Simulation summary

Crystal & Symmetry & System & Method & Remark & Result \\
\hline
Ge5SiC4 & Imm2 & under 6 GPa pressure & GFN1-xTB (tight binding) & - & volume 14 Å³/atom \\
CI3F3Si & C2/m & - & r2SCAN+D3(BJ) & - & hole mass (harmonic mean over directions) 1.673 m_e \\
Co2Ge & P-62m & - & r2SCAN+rVV10 & - & energy of formation 0.0 eV/atom \\
Y6C2N & C2/m & -1.5% isotropic strain within the (010) plane & r2SCAN & - & density of states within about 0.2 eV of the Fermi level 0.659 states/eV per atom; energy relative to the unstrained cell 5.257 meV/atom; mean in-plane stress, positive in tension -2.525 GPa \\
Co2Gd2B3C & P1 & - & PBEsol & - & lattice constant a 3.761 Å; lattice constant b 3.813 Å; lattice constant c 7.316 Å; density 7.651 g/cm³; mean distance to the nearest neighbour 1.928 Å; shortest distance from Gd to its first shell of neighbours 2.647 Å \\
SnMg3Se2Te2 & R3m & -1.2% isotropic strain within the (11-20) plane & PET-MAD-S 1.6 (machine-learned potential) & - & volume 25 Å³/atom \\
Cs2WF5 & P4/mmm & - & PBEsol & doubtful: a missing or small moment may come from starting with too little spin, or none & energy of formation -2.3 eV/atom \\
Zn3Hg2MgSe6 & Pmm2 & under 2 GPa pressure & DD-RSH-CAM & - & theoretical band gap 1.6 eV \\